Computed values

WSi2 (space group #139), hydrogen trapped by the tungsten vacancy, hydrogen with 1 Si in its first coordination shell by PBEsol on rescaled r2SCAN geometries (remark: not checked against measurements) -> interstitial H–vacancy binding energy without zero-point correction (positive = attractive) 0.63 eV, H–vacancy binding energy (relative to interstitial H, positive for attraction, with r2SCAN ZPE correction) 0.66 eV